Simulation summary

Task: estimate the optB86b-vdW result for a bilayer of GaSe-type GaInS2 (S-In-Ga-S from the bottom) on SnSe2 sliding from AbC AbbA to AbC BccB stacking (sites lettered from the bottom, anions in capitals, strained to a common lattice) (remark: not checked against measurements; sensitive to the choice of valence shells).
Answer: interlayer binding energy (in AbC AbbA stacking) 19.78 meV/Å², sliding barrier (out of AbC AbbA stacking) 18.99 meV per unit cell, sliding barrier per area (out of AbC AbbA stacking) 1.540 meV/Å², sliding barrier (out of AbC BccB stacking) 13.41 meV per unit cell and peak interlayer shear stress (out of AbC AbbA stacking) 338 MPa

Q: What does rev-vdW-DF2 give for a bilayer of HfSSe (Se-Hf-S from the bottom) on HfSSe (S-Hf-Se from the bottom) sliding from AbC AbC to AbC BcA stacking (sites lettered from the bottom, anions in capitals) (remark: not checked against measurements; sensitive to the choice of valence shells)?
A: The interlayer binding energy (in AbC AbC stacking) is 20.03 meV/Å², the sliding barrier (out of AbC AbC stacking) is 32.63 meV per unit cell, the sliding barrier per area (out of AbC AbC stacking) is 2.790 meV/Å², the sliding barrier (out of AbC BcA stacking) is 3.67 meV per unit cell and the peak interlayer shear stress (out of AbC AbC stacking) is 528 MPa.

Task: estimate the optB86b-vdW result for a 3-layer stack of H-MoTe2 in AbA BcB CaC stacking (stacking sequence read from the bottom up, capital letters denote anions) (remark: not checked against measurements; sensitive to the choice of valence shells).
Answer: interlayer binding energy (per interface) 24.83 meV/Å²